Task: estimate the r2SCAN result for a Zn atom (neighbours O at 1.93, 2.06 and 2.10 Å; nearest metal Zn at 2.90 Å; 1.84 Å from the defect) with the most spin in its sphere at an O vacancy (charge +1; the missing O was bonded to 4 Zn; nearest metals Zn at 1.8 Å, Zn at 2.3 Å, Zn at 2.5 Å, Zn at 2.7 Å and Zn at 3.1 Å) in Ga-Zn-O in the amorphous phase (Ga:Zn at. ratio 1:5) (remark: a learned potential made the glass; it may ionize in a larger cell; this form is never the stable one in HSE06).
Answer: net s spin on the atom (in its PAW sphere) 0.116 electrons, net p spin on the atom (in its PAW sphere) 0.061 electrons and net d spin on the atom (in its PAW sphere) -0.009 electrons

Task: estimate the HSE06 on r²SCAN geometries result for a Ga atom (neighbours O at 1.82, 1.82, 1.89 and 1.89 Å; nearest metal Zn at 2.90 Å; 4.36 Å from the defect) at interstitial H (charge 0; as H on metal; nearest metals Zn at 1.8 Å, In at 2.2 Å, In at 3.0 Å, Zn at 3.1 Å and Zn at 3.3 Å) in InGaZnO$_{4}$ in a low-density amorphous state at 5.53 g/cm³ (remark: a learned potential made the glass; the structure isn't a minimum in HSE06; this form is never the stable one in HSE06).
Answer: net s spin on the atom (in its PAW sphere) 0.001 electrons, net p spin on the atom (in its PAW sphere) 0.002 electrons and net d spin on the atom (in its PAW sphere) 0.001 electrons

Q: What does r2SCAN give for an H atom (neighbours Zn at 1.71 Å (which has 4 O), Ga at 1.91 Å (5 O); nearest O at 2.35 and 2.36 Å) with the most spin in its sphere at interstitial H (charge 0; as H on metal; nearest metals Zn at 1.7 Å, Ga at 1.9 Å, Ga at 2.6 Å, Zn at 2.8 Å and Ga at 3.4 Å) in Ga-Zn-O in the amorphous phase (Ga:Zn at. ratio 2:1) (remark: a learned potential made the glass; the structure isn't a minimum in HSE06; this form is never the stable one in HSE06)?
A: The net s spin on the atom (in its PAW sphere) is 0.230 electrons.

Task: estimate the r2SCAN result for an O atom (neighbours Ga at 1.83 Å (which has 4 O), Zn at 1.98 Å (4 O), Zn at 2.15 Å (4 O); 2.41 Å from the defect) at interstitial H (charge 0; as H on metal; nearest metals Zn at 1.7 Å, Zn at 1.9 Å, Zn at 2.7 Å, In at 2.8 Å and Zn at 2.8 Å) in non-crystalline In–Ga–Zn oxide with [In]:[Ga]:[Zn] = 1:3:2 (remark: a learned potential made the glass; this form is never the stable one in HSE06).
Answer: net s spin on the atom (in its PAW sphere) 0.005 electrons and net p spin on the atom (in its PAW sphere) 0.095 electrons